At the DFT (r2SCAN) level, the (10-10) surface of BaAu2Sn in R-3m (8.2 Å film) shows an E_vac − EF of 3.33 eV. According to DFT (PBEsol), the (1 0 0) surface plane of Hf4VN4 in I4/m (slab thickness = 6.9 Å) has an E_vac − EF of 2.63 eV. At the hybrid DFT (HSE06) level, a neutral S-on-Te antisite (S_Te) (site 1 of 5) in Ge7S2Te5 in Cm (56-atom supercell, elemental reference states) (remark: doubtful: it includes the strain energy of another functional's geometry) shows a ΔEf of -0.06 eV. At the DFT (LDA) level, the neutral Si vacancy (V_Si) (site 7 of 8) in GeSi4C2 in Cm (42-atom simulation cell) shows an average DOS within approximately ±0.4 eV of the Fermi level of 0.166 states/eV per atom. At the rVV10 level, Ga8TaTe7 in Pm (middle pair) shows an average DOS within approximately ±0.4 eV of the Fermi level of 0.373 states/eV per atom and an E(pair) − E(isolated defects) of -0.836 eV. According to r²SCAN+rVV10, the (1 1 0) surface plane of WFePt2 in P4/mmm (slab thickness = 3.8 Å) (remark: doubtful) has a near-EF spin polarization of -23.52 %. At the PBEsol+U level, BeCuGaSe3 in Cm shows an average electron effective mass of 0.13 m_0. According to optPBE-vdW, the neutral Sr vacancy (V_Sr) in Na2SrO2 in P-3m1 (45-atom supercell, elemental reference states) (remark: doubtful: it includes the strain energy of another functional's geometry) has a ΔEf of 7.40 eV. At the DFT (r2SCAN) level, the (1 1 0) surface plane of HfTi4C2N3 in I4mm (slab thickness = 8.6 Å) shows a calculated electronic band gap of 0.00 eV. At the hybrid DFT (HSE06) level, substitutional Ga on the Nb site (Ga_Nb) (4-fold site) in Nb3Si2 in P4/mbm (1 of 18 replaced) shows a substitution energy of 1.25 eV. According to DD-PBE0, substitutional H on the O site (H_O) (3-fold site) in M-YTaO4 in C2/c (1 of 16 replaced) (remark: doubtful: differences from other cells or methods may come from unequal k-meshes, smearings or other settings) has a max. atomic spin moment ms of 0.368 Bohr magnetons. At the hybrid DFT (HSE06) level, PdNi5 in P-6m2 shows a calculated electronic band gap of 0.00 eV. According to HISS, the (0 1 0) surface plane of AgZnGaS3 in Cm (slab thickness = 9.5 Å) has a calculated electronic band gap of 3.41 eV. At the BEEF-vdW level, the (1 1 1) surface plane of Rh3Ga in Pm-3m (slab thickness = 13.1 Å) shows an E_vac − EF of 5.13 eV. According to PET-OMat-S (machine-learned potential), a neutral interstitial H atom (H_i) in GaGeSb in R-3m (24-atom supercell, elemental reference states) has a ΔEf of 0.98 eV. At the DFT (r2SCAN) level, the (1 0 0) surface plane of Sc3PdO in I4/mcm (slab thickness = 9.0 Å) shows a ⟨dNN⟩ of 2.291 Å, a slab thickness d between the centres of the outermost atoms of 8.186 Å and a shortest nearest-neighbor distance of 2.147 Å. According to DFT (LDA), the (11-20) surface plane of Ru7Co in P-6m2 (slab thickness = 6.7 Å) has a calculated electronic band gap of 0.00 eV. According to hybrid DFT (HSE06), substitutional Sb on the Pt site (Sb_Pt) in PtTeCl2 in P21/m (1 of 8 replaced) (remark: doubtful) has a calculated widest gap in the density of states around EF of 0.770 eV. According to HISS, a 2D slab of ZrS2 in R-3m (number of layers: 4) has a calculated electronic band gap of 2.22 eV. In experiments on bulk ZrS2 (1T, P-3m1), the band gap is 1.68 eV. According to r²SCAN+rVV10, the (100) surface of Hf2Ni2Sn in P42/mnm (3.5 Å film) has an average DOS within approximately ±0.4 eV of the Fermi level of 0.969 states/eV per atom. According to DFT (r2SCAN), the (1 1 0) surface plane of Sn3Te in P4/mmm (slab thickness = 9.2 Å) has a surface energy of 0.34 J/m². According to DFT (PBEsol), the (101) surface of SmCoSb2 in P4/nmm (7.8 Å film) has a surface energy of 0.82 J/m². According to DFT (r2SCAN), a neutral Al vacancy in W5MoAl2 in P-4m2 (32-atom cell, from the pure elements) has a ΔEf of 3.88 eV. According to r²SCAN+D3(BJ)-ATM, As substituting for Se in CuIn2S2Se2 in C2 (1 in 10) has an average DOS within approximately ±0.4 eV of the Fermi level of 0.521 states/eV per atom. According to DFT (PBEsol), SrPbAl2O6 in Fm-3m (remark: doubtful: the cell and its end members may not have kept one structure) has an enthalpy of mixing ΔH_mix from the Pm-3m end members SrAlO3 and PbAlO3 of -6.385 meV per atom. According to DFT (PBEsol), a (10-11) surface slab of Co2PdNi2 (slab thickness of about 9 Å, indexed in the ordered cell, Pd atoms nearest the surface replaced with Pt) has an average DOS within approximately ±0.2 eV of the Fermi level of 1.305 states/eV per atom, a near-EF spin polarization of -66.06 % and a max. atomic spin moment ms of 1.906 Bohr magnetons. According to mBEEF, the (10-11) surface plane of Pd2AuBi4 in R-3m (slab thickness = 7.8 Å) has an average DOS within approximately ±0.2 eV of the Fermi level of 0.333 states/eV per atom. According to r²SCAN+SOC, Mg3Y3PtPd2 in P31m has an average DOS within approximately ±0.4 eV of the Fermi level of 0.681 states/eV per atom. According to hybrid DFT (HSE06), ordered Ba0.5Ca0.5As in P-6m2 has a cell volume per atom of 31.5 Å^3/atom. According to DFT (PBEsol), CaZn2Bi2 in P-3m1 has an average DOS within approximately ±0.2 eV of the Fermi level of 0.075 states/eV per atom, a single-crystal elastic constant C11 of 69.46 GPa, a single-crystal elastic constant C12 of 36.05 GPa, a single-crystal elastic constant C13 of 26.96 GPa, a single-crystal elastic constant C33 of 64.01 GPa and a single-crystal elastic constant C44 of -12.50 GPa. According to hybrid DFT (HSE06), substitutional Na on the K site (Na_K) in elpasolite K2LiAlH6 (1 of 8 replaced) has a calculated widest gap in the density of states around EF of 3.519 eV and a calculated E_LUMO − E_HOMO of 3.519 eV. At the DFT (PBEsol) level, W3GeSi5 in I4mm shows a bulk modulus B of 225 GPa.